Simulation summary

According to PBEsol, Mn1 Os1 Sn4 (I422, No. 97) has a volume of 19 Å³ per atom.